First-principles data

monoclinic La3PdSn3 in C2/m, monoclinic | r²SCAN | resistivity–mean free path product along the worst axis: 72.2 ×10⁻¹⁶ Ω m² | degree of transport spin polarisation: 9 %
triclinic C10H11N3O3 in P-1, triclinic | r²SCAN+rVV10 shifted to the HSE06 gap | direct optical absorption onset E_onset at 1 μm⁻¹: 3.34 eV | calculated onset–gap separation (E_onset − E_gap): 0.10 eV | direct optical absorption onset E_onset at 10 μm⁻¹: 3.43 eV | α_direct at λ = 589 nm: 0.00 per μm | ideal solar cell efficiency η (thickness L = 0.5 μm, direct absorption): 2.0 %
cubic SiO2 in Ia-3d, cubic | r²SCAN shifted to the HSE06 gap | refractive index in the long-wavelength limit: 1.46 | ε_inf: 2.14 | n(589 nm): 1.47 | Abbe value: 91 | direct optical absorption onset E_onset at 1 μm⁻¹: 9.15 eV | calculated onset–gap separation (E_onset − E_gap): 1.56 eV [experiment: SiO2 (phase not stated): electronic permittivity 2.3 (square of refractive index); SiO2 (quartz, P3121): refractive index 1.553 (at 589.3 nm, 293 K)]
tetragonal V2S in P4/nmm, tetragonal | r²SCAN+rVV10 | elastic constant C11: 307 GPa | elastic constant C12: 81.8 GPa | elastic constant C13: 20.9 GPa | elastic constant C33: 67.9 GPa | elastic constant C44: 31.9 GPa | elastic constant C66: 132 GPa